Q: What does r²SCAN give for SrPdGaSn (R3m)?
A: The Fermi-level density of states is 0.42 per eV per atom.

Q: What does r²SCAN give for La6RuPd2 (P21/c)?
A: The Fermi-level density of states is 1.01 per eV per atom.